DFT results

With DD-RSH-CAM, we obtain for the Ni_i defect in 4H-SiC a distance from the Ni atom to its nearest neighbour, C (charge +2) of 2.08 Å, a distance from the Ni atom to its nearest neighbour, C (charge +1) of 1.95 Å and a distance from the Ni atom to its nearest neighbour, C (charge 0) of 1.98 Å.